Simulation summary

A 2D form of SnZnSe2 (P6_3mc) (1 layer thick) was studied in HISS (remark: doubtful), where its EA equals 5.0 eV.